Calculated properties

Mn3Ni2Zn [P4/mmm, tetragonal] by r²SCAN → shear elastic modulus 73 GPa, Young's modulus 185 GPa
bismuth copper selenium oxide [P4/nmm, tetragonal], temperature: 600, bands: hse06, carriers: holes, doping: 19 by r2SCAN's bands fitted to HSE06's (with spin-orbit coupling) → input bandgap (HSE06+SOC) 0.77 eV